First-principles data

We ran GGA-PBEsol on tetragonal PbTiO$_{3}$ and found that its static ε$_{r}$ is 78. In the lab, it shows a static permittivity of 200 (tetragonal perovskite, 298 K). When MgZn$_{5}$S$_{2}$Se$_{3}$Te [Pm, #6] is calculated with r²SCAN, the m$_{e}$* is 0.16 mₑ. We ran GGA-PBEsol on Zn2HfSnO6 [R3] and found that its static ε$_{r}$ is 23. We ran GGA-PBEsol on a neutral vacancy on the Si sublattice (site 2 of 2) in CoAuSi$_{2}$ [Pmn2$_{1}$, #31] (32-atom supercell, referenced to the pure elements) (remark: doubtful) and found that its E$_{f}$ is 0.2 eV.